Computed values

HfZrAl6 (Cmcm); r2SCAN; energy of mixing from ZrAl3 and HfAl3 in the I4/mmm structure: 0.393 meV/atom